Computed values

- CsLiGeF6 in P312: r2SCAN+D3(BJ)-ATM ε_s 5.2
- spinel ZnGa2O4: r2SCAN ε_s 10.5 [measured: static permittivity = 9.8 (spinel, ceramic)]
- rhombohedral ordered In0.4Al0.6As in R3m: PBEsol (remark: doubtful) ε_s 13.7
- Ga4Te3Se3 in P1, at 8 GPa: PBEsol (remark: doubtful) ε_s 17.5
- BaCd2F6 in Immm: PBEsol ε_s 10.6
- o-HfO2 in Pca21, +1.2% shear deformation between [100] and [010]: PBEsol ε_s 22.3 [measured: HfO2 (orthorhombic ferroelectric, Pca21): static permittivity = 30 (approximate value, polycrystalline film)]
- rhombohedral Zn3Ga2Se6 in R3, +2% [0001] uniaxial strain: PBEsol (remark: doubtful) ε_s 10.8
- scheelite-type ScVO4 in I41/a, (001) plane strained biaxially by +0.75%: r2SCAN ε_s 22.8
- RbKAlF5 in Pmmm: PBEsol ε_s 5.9
- rhombohedral Na2TlInF6 in R3, +4.5% shear deformation between [0001] and [11-20]: PBEsol ε_s 8.3
- Sn3NO4F3 in R3: PBEsol ε_s 15.0
- rhombohedral MgTiSe3 in R-3, with the lattice vectors of MgSiSe3: r2SCAN (remark: doubtful) ε_s 48.8
- rhombohedral ordered MgAl0.5In1.5Se4 in R-3m: r2SCAN ε_s 12.6
- Al5PAsSb3 in Imm2: PBEsol (remark: doubtful) ε_s 12.8
- tetragonal BaYF5 in P4/mmm: r2SCAN+D3(BJ) ε_s 11.5
- orthorhombic ordered Mg0.4Zn0.6O in Imm2: r2SCAN ε_s 7.4
- fluorite CaF2, -1% [110] uniaxial strain: r2SCAN+D4 ε_s 7.1 [measured: unstrained CaF2 (fluorite, Fm-3m): static permittivity = 6.81]
- rhombohedral CsRbSn2O3 in R-3m, at 3 GPa: r2SCAN (remark: doubtful) ε_s 8.5
- orthorhombic CsAuCdSe2 in Cmme: PBEsol ε_s 11.4
- KVOBr3Cl in P1, -0.75% biaxial strain in the (001) plane: r2SCAN (remark: doubtful) ε_s 7.1
- monoclinic CsHS in P21/m, (010) plane strained biaxially by +1%: PBEsol ε_s 12.3
- cubic BeZn3S4 in P-43m, +1.6% [001] uniaxial strain: LDA ε_s 8.5
- Ba2AlNbO6 in Fm-3m, at 6 GPa: PBEsol ε_s 22.3
- orthorhombic ordered LaBr2I0.5Cl0.5 in Amm2: r2SCAN+D4 ε_s 9.0